Calculated properties

[DFT-PBEsol] FeCo6Pt7 [C2/m, #12], +3% biaxial strain in the (001) plane: a = 8.499 angstrom, lattice parameter b = 3.874 angstrom, unit-cell parameter c = 11.53 angstrom, calculated density = 15.69 g/cm3, average nearest-neighbor distance = 2.589 angstrom, minimum distance from Co to its nearest neighbors = 2.586 angstrom